Computed values

A Zn atom (neighbours O at 1.91, 1.93, 2.05 and 2.08 Å; nearest metal Zn at 2.92 Å; 4.96 Å from the defect) at an O vacancy holding one H (charge 0; as H on metal; the missing O was bonded to 2 Ga and 2 Zn; nearest metals Ga at 1.8 Å, Zn at 2.6 Å, Zn at 2.8 Å, Zn at 3.3 Å and Ga at 3.4 Å) in amorphous Ga-Zn oxide (Ga:Zn = 1:2) was studied in HSE06 on r2SCAN geometries (remark: not checked against measurements; a learned potential made the glass; the isotropic part lacks core polarization; this form is never the stable one in HSE06), where its isotropic ⁶⁷Zn hyperfine coupling constant equals -7.7 MHz, its principal ⁶⁷Zn hyperfine coupling constant of smallest magnitude equals -7.1 MHz, its principal value of A(⁶⁷Zn) with the second-largest magnitude equals -7.7 MHz and its zinc-67 principal hyperfine parameter A of largest magnitude equals -8.1 MHz.

Within LAK on r2SCAN geometries, a Zn atom (neighbours O at 1.90, 2.02, 2.03, 2.15 and 2.35 Å; nearest metal Zn at 2.72 Å; 3.85 Å from the defect) at interstitial H (charge 0; as H on metal; nearest metals Zn at 1.7 Å, Ga at 2.2 Å, Zn at 2.8 Å, Ga at 2.8 Å and Ga at 3.0 Å) in InGaZnO4 with an amorphous structure (remark: a learned potential made the glass; the isotropic part lacks core polarization; this form is never the stable one in HSE06) is found to have an isotropic ⁶⁷Zn hyperfine coupling constant of -6.9 MHz, a principal ⁶⁷Zn hyperfine coupling constant of smallest magnitude of -6.1 MHz, a principal value of A(⁶⁷Zn) with the second-largest magnitude of -6.7 MHz and a zinc-67 principal hyperfine parameter A of largest magnitude of -8.0 MHz.

Within LAK on r2SCAN geometries, a Zn atom (neighbours O at 1.95, 1.97, 1.99 and 2.05 Å; nearest metal Zn at 3.03 Å; 4.53 Å from the defect) at an O vacancy (charge +1; the missing O was bonded to 2 Ga and 2 Zn; nearest metals Ga at 1.8 Å, Zn at 1.9 Å, Ga at 2.4 Å, Zn at 2.4 Å and Ga at 3.5 Å) in amorphous multicomponent oxide with In, Ga and Zn cations in a mole ratio of 1:3:6 (remark: not checked against measurements; a learned potential made the glass; the isotropic part lacks core polarization; this form is never the stable one in HSE06) is found to have an isotropic ⁶⁷Zn hyperfine coupling constant of 6.4 MHz, a principal ⁶⁷Zn hyperfine coupling constant of smallest magnitude of 5.7 MHz, a principal value of A(⁶⁷Zn) with the second-largest magnitude of 6.2 MHz and a zinc-67 principal hyperfine parameter A of largest magnitude of 7.3 MHz.

A Zn atom (neighbours O at 1.90, 1.93, 1.98 and 2.02 Å; nearest metal Zn at 2.73 Å; 4.25 Å from the defect) at an O vacancy (charge +1; the missing O was bonded to 1 Ga and 3 Zn; nearest metals Ga at 1.7 Å, Zn at 1.8 Å, Zn at 2.8 Å, Zn at 2.8 Å and Zn at 3.1 Å) in amorphous GaZnO_x (Ga/Zn = 1/5) was studied in LAK on r2SCAN geometries (remark: not checked against measurements; a learned potential made the glass; the isotropic part lacks core polarization; this form is never the stable one in HSE06), where its isotropic ⁶⁷Zn hyperfine coupling constant equals 17.8 MHz, its principal ⁶⁷Zn hyperfine coupling constant of smallest magnitude equals 16.7 MHz, its principal value of A(⁶⁷Zn) with the second-largest magnitude equals 16.9 MHz and its zinc-67 principal hyperfine parameter A of largest magnitude equals 20.0 MHz.